Calculated properties

Formula	Symmetry	System	Functional	Remark	Result
PtNb8Se20	C2/m	-	r2SCAN+rVV10	-	bulk layer spacing d 7.77 angstrom; min. interlayer contact length 3.37 angstrom
ordered In0.5Ga0.5N	I-42d	neutral Va_N defect, N-rich	DFT-r2SCAN	-	defect formation enthalpy ΔHf 1.51 eV
Mo2RhIr	Pmm2	(011) facet, Mo termination above Ir	DFT-r2SCAN	-	electron work function 4.44 eV
orthorhombic SiP2	Pnma	(001) facet, P termination above 2 P, from the bulk band edges	DFT-HSE06	-	E_vac − E_VBM 6.05 eV
KBH4	P42/nmc	Si on B's site	r2SCAN with HSE06 band edges	-	(+1/0) donor level above the valence band 5.13 eV; (+1/0) donor level below the conduction band 2.27 eV; (0/-1) acceptor level above the valence band 5.53 eV; (0/-1) acceptor level below the conduction band 1.87 eV
RuGa2	Fddd	C_Ga defect	r2SCAN with HSE06 band edges	further charges may be stable	(+1/-1) transition level above the valence band 0.14 eV; (+1/-1) transition level below the conduction band 0.45 eV
CdSbS2Cl	Pnma	Sn on Sb's site, in the growth that favours it most	r2SCAN with HSE06 band edges	further charges may be stable	formation energy at the VBM for charge state +1 -0.23 eV; formation energy at the VBM for charge state -1 1.56 eV
Cu2SO4	Fddd	(001) facet, CuO2 termination above S, from the bulk band edges	DFT-HSE06	-	E_vac − E_VBM 5.99 eV